reaction of the [Cu(H₂O)₄]⁺ cation with the C₅H₇NO₄²⁻ dianion in water to produce [Cu(C₅H₇NO₄)(H₂O)]⁻ plus 3 H₂O, ligand, in any protonation state: L-glutamate by LC-ωPBE-D3(BJ)/SMD//B3LYP-D4 with no outer waters (remark: the same calculation in ωB97M-V/SMD missed its lab check; the method's mean absolute error on like measurements is 8.8 log units) → base-10 logarithm of the binding constant K at 25 °C 15.7
bare anatase TiO2(101), ordered monolayer of the carboxylic acid C5H10O2 (R-COOH → RCOO* + H*, R = butyl, H* on a surface anion), 5.17 molecules per nm², 2 per cell by rev-vdW-DF2 (remark: this kind of calculation missed its lab check; such changes were mostly too negative; protons moved, so the layer isn't quite the equation's product) → work function change upon coating (vacuum level shift, no band bending) -1.55 eV
porous organosilicate glass (SiCOH) with two methyl groups to three Si (modelled as Si27C18O45H54), reaction Si-CH3 + NH3 → Si-NH2 + CH4 of one molecule with one Si-CH3 bond, at one 1.84 Å bond picked for a low transition state, with the attacked Si bonded to 3 O and 1 C, and the leaving C to 3 H and 1 Si at angles of 109°, 112° and 112° to the bond, before the molecule comes by r2SCAN+rVV10 (remark: the glass is a bond-switching model) → net charge on the attacked Si by Bader partitioning 3.15 e, QTAIM charge of the leaving C atom -0.77 e
dissociation of adsorbed CH₃O into adsorbed CH₃ and an adsorbed O atom on Ni-terminated δ-Ni₂Si(100) (axes b < a < c) by r2SCAN+rVV10//rev-vdW-DF2 (remark: the same calculation in rev-vdW-DF2 missed its lab check) → activation energy (Ea) relative to the adsorbed reactant state 1.40 eV
WCl₃Br⁺ formation from gas-phase WCl₃Br₂ (e⁻ + WCl₃Br₂ → WCl₃Br⁺ + Br + 2e⁻) by PBE0-D3(BJ)//ωB97X-D3(BJ) (remark: not checked against measurements) → thermochemical onset at 0 K 10.15 eV
GaN (wurtzite), Y content 8.33% of cation sites, (0001) film at -2% biaxial strain, one quasi-random Ga44Y4N48 cell, lowest unconstrained path found for polarization reversal in 48 formula units by DFT-r2SCAN (remark: not checked against measurements) → barrier height for polarization switching 100.4 meV per formula unit
InGaZnO₄ (space group P2/m, no. 10), P at the O position (PO), with its cations ordered, on the O site with 3 In + 1 Zn neighbours at a mean 2.12 Å, net spin 0 μB at charge +7 and 1 μB at charge +6, in a metastable form at charge +6 by DFT-r2SCAN (remark: it has rearranged away from the named sites; one charge is never the lowest (negative U); an unsure charge correction; this method missed its lab check) → (6+/7+) defect level above the top of the valence band 0.78 eV, (6+/7+) defect level below the bottom of the conduction band 1.01 eV
gas-phase dissociative electron attachment e⁻ + GeEtCl → GeCl⁻ + C2H5 by B2GP-PLYP-D3(BJ)//ωB97X-D3(BJ) (remark: not checked against measurements) → thermochemical onset at 0 K 1.29 eV
parallel bilayer of PtS2 on H-MoTe2 in AbA BcA stacking, sites lettered from the bottom, anions in capitals, strained to a common lattice by DFT (LDA) (remark: not checked against measurements) → van der Waals gap (distance between facing atomic planes) 2.840 Å, potential step (top vacuum minus bottom vacuum) -534.3 mV, interlayer C-mode frequency (rigid-layer approximation) 25.5 cm^-1, interlayer breathing mode frequency in the rigid-layer approximation 31.2 cm^-1
the reaction 3 Ir(acac)(CO)2(g) + 10 SiH2I2(g) → Ir3Si5(s) + 3 CH3C(O)CHCCH2(g) + 5 SiI4(g) + 3/2 CO2(g) + 9/2 CO(g) + 10 H2(g) + 3/2 H2O(g), acac: acetylacetonate by CCSD(T) with measured sublimation enthalpies and rev-vdW-DF2's formation energy of the solid → heat of reaction at 298 K (ΔH) 0.76 eV
Mo (110), bare, reaction [C4H9S]* + TaCl5 → Cl* + [C4H9S]TaCl4 at a full inhibitor layer of butanethiol (bound by BuSH → C4H9S* + ½ H2; 5.9 per nm²), 1.54 nm² cell by rev-vdW-DF2//r2SCAN+rVV10 (remark: not checked against measurements) → reaction energy to the adsorbed products, relative to the separated reactants 1.15 eV
β-Si₃N₄, vacancy–vacancy defect pair (VN–VSi), on the N site with 3 Si neighbours at a mean 1.73 Å, net spin 2 μB at charge +1 and 1 μB at charge 0 by DD-r2SCAN (remark: such values missed their lab check) → E(q = +1, Req of q = 0) − E(q = +1, Req of q = +1) 0.88 eV, SHR in charge state +1, from the geometry of charge state 0 13, effective phonon energy ħΩ in charge state +1, along the +1/0 configuration coordinate 58 meV, E(q = 0, Req of q = +1) − E(q = 0, Req of q = 0) 0.98 eV, SHR in charge state 0, from the geometry of charge state +1 15, effective phonon energy ħΩ in charge state 0, along the +1/0 configuration coordinate 57 meV
polar orthorhombic (Pca21) Hf0.5Zr0.5O2, (001) film at -3% biaxial strain, one quasi-random Hf16Zr16O64 cell, single domain, axis 1 the long one and 3 along the polarization as counted from fluorite by DFT (LDA) (remark: not checked against measurements; functionals disagree widely) → piezoelectric modulus e33 -0.73 C/m2
gaseous carbon tetrafluoride (CF4), F atom (bonded to C; one of 4 alike), isolated molecule by r2SCAN on r2SCAN+rVV10 geometries → F Bader charge (ground state) -0.66 e, net Bader charge of the core-ionized fluorine atom, core-hole charge included 0.09 e
a-SiO₂ with OH:Si = 1:6 (Si₃₆O₇₅H₆ cell), reaction Si-O + HF → Si-F + H-O of one molecule with one Si-O bond, at one 1.62 Å bond picked for a low product, with the attacked Si bonded to 4 O, and the leaving O to 2 Si at an angle of 138° to the bond by transition-state theory on r2SCAN+rVV10 (remark: not checked against measurements; the glass is a bond-switching model; may be several orders of magnitude too high; no tunnelling or back reaction) → log₁₀ of the elementary-step rate constant in s⁻¹ once the molecule has reached the bond, at 25 °C -9.1, log10 of the rate in s⁻¹, normalized per bond, at the equilibrium gas loading for 1 bar and 25 °C -9.1
reaction AlH2(Cp)* → AlH2* + (Cp)* on Al-terminated Al3Ti(110) by rev-vdW-DF2 (remark: the saddle is mainly another motion than the bond's breaking) → aluminum-carbon distance in the activated complex (bond being broken) 2.19 Å, imaginary frequency of the transition state (magnitude, rigid slab) 48 cm^-1, q_ads(TS), net Bader charge -0.95 e, ZPE correction to the forward barrier -0.04 eV